DFT (r2SCAN) predicts that a Si vacancy near the nitrided SiO$_{2}$/4H-SiC interfaces on both polar faces (3.2 Å into the 4H-SiC from interface 1, the Si face, (0001), of 4H-SiC against nitrided SiO2, at a site bonded to 4 C) (remark: one site in one model; the defect moves or rebonds away from this site; its rebonding leaves an atom further out short of a bond; a broken-symmetry spin state; the same calculation in HSE06 missed its lab check) has a +1/0 trap level above the valence band edge of 4H-SiC of 1.41 eV.